{"compound": "SmBi2O4Cl", "space_group": "P4/mmm", "system": "at 300 K", "method": "r2SCAN meta-GGA", "median phonon group velocity (heat-carrying modes, κ_max direction) [km s⁻¹]": 1.9, "median heat-carrier lifetime in the most thermally conductive direction [ps]": 13}